First-principles data

* tetragonal Ba4SnS5 (I4): DFT (r2SCAN) ε_elec from r2SCAN 5.30
* tetragonal ordered Cd0.5Zn0.5S (P-4m2): hybrid DFT (HSE06) theoretical E_gap 2.52 eV